Computed values

| crystal | system | method | remark | stable charge from the valence band maximum to the conduction band minimum of Al0.25Ga0.75N [e] |
|---|---|---|---|---|
| Mg on Ga's site with added H near the interface of Si3N4 on the polar faces of Al0.25Ga0.75N | 3.1 Å deep in Al0.25Ga0.75N, measured from interface 1, its cation face (0001) adjoining Si3N4 | HISS | one site in one model; shallow levels aren't counted; its depth differs with its charge | 0.00 |